According to HSE06, the aluminum–nitrogen complex (Al<sub>Si</sub>–N<sub>O</sub>) in sinoite (disilicon dinitride oxide) (Q = 0, S = 1, ~C1) has a net spin magnetization summed over all Al sites of -0.01 electrons, a net spin magnetization summed over all N sites of 1.98 electrons, a net spin magnetization summed over all O sites of 0.02 electrons and a net spin magnetization summed over all Si sites of 0.01 electrons.

At the optB88-vdW on rev-vdW-DF2 geometries level, an ordered monolayer of the alkyne C14H26 (R-C≡CH → RCC* + ½ H2, R = dodecyl) on clean Pt(111) (2-molecule cell, 4.28 molecules/nm²) (remark: not checked against measurements) shows an energy of reaction per attached molecule starting from the unfunctionalised substrate and the gas (negative if downhill) of -2.35 eV.